Simulation summary

GaB$_{3}$P$_{4}$ [Cm, No. 8] by PET-OMAD-S (machine-learned potential) -> K$_{0}$ 134 GPa
V2MoAu [P4/mmm] by PET-OMAD-S (machine-learned potential) -> K$_{0}$ 201 GPa